Computed values

crystal  space group  method  mean atomic volume [Å3/atom]
Rh₅PtAl₆  Cmmm, orthorhombic  vdW-DF-C09  13.6
Cu₂Sn  P6₃/mmc, hexagonal  DFT-r2SCAN  15.7